First-principles data

| formula | space group | system | functional | defect formation energy E_f (EF at midgap, most favorable chemical potentials) [eV] | interstitial E_f at EF = Eg/2 (elemental chemical potential) [eV] |
|---|---|---|---|---|---|
| alpha-SrSiO3 | C2/c | interstitial Cl | the study of a defect (r2SCAN, against HSE06's band edges) | 1.07 | -0.18 |